Ge₂As₂Te₅ (space group P3̄m1) (at 1 gigapascals) was studied in rev-vdW-DF2 (remark: doubtful: the gap is so narrow that the bands may be inverted), where its electron effective mass m* equals 0.08 m₀.
Within optB88-vdW, PbSiGe₂ (space group P4̄m2) (ordered variant in P222) (remark: doubtful: it includes the strain energy of another functional's geometry) is found to have an energy per atom referenced to the P4̄m2 atomic arrangement of -0.089 meV per atom.